Simulation summary

| formula | method | remark | E_form [eV] |
|---|---|---|---|
| three-coordinated O vacancy next to the Mg dopant in HfO2 (Δμ(O) = −3 eV) | HSE06 | Fermi level 2 eV below the conduction edge | 2.04 |